DFT results

H₃PO₄-mediated Si-O bond rupture of Si(C(CH₃)₃)(OH)₂-OSiH₃ in aqueous solution, a cluster model of a low-dielectric-constant film or silane monolayer, 3 extra explicit H2O, [etchant] = 1 M, associative pathway by ωB97M-V/C-PCM//B3LYP-D4 (remark: this method missed its lab check) -> complexation free energy at 25 °C (reactant complex minus separated reactants) 20.4 kJ mol⁻¹, Gibbs free energy of the first transition state (Si-O bond formation and H transfer) relative to the separated reactants at 25 °C 91.8 kJ mol⁻¹, free-energy difference at 25 °C (first intermediate, an adduct, minus separated reactants) 65.0 kJ mol⁻¹, G_rel of intermediate 2 (adduct, 25 °C, reference: reactants at infinite separation) 103.2 kJ mol⁻¹, Int3 adduct free energy vs. free reactants (25 °C) 81.5 kJ mol⁻¹, ΔG_TS4 relative to the sum of the isolated reactants (Si-O scission, T = 25 °C) 81.1 kJ mol⁻¹
the reaction WCl* → W* + Cl* on Si-terminated tetragonal WSi2(112) precovered with 12.1 Si per nm², 1.24 nm² cell by harmonic transition-state theory on optB88-vdW//rev-vdW-DF2 (remark: the same calculation in rev-vdW-DF2 missed its lab check on clean surfaces' barriers; the surface itself rearranges; the layer rearranges into a higher form than its reference, and a lower one may exist) -> common logarithm of the rate constant of the back reaction in s⁻¹ per site, at 300 °C and unit coverages 5.5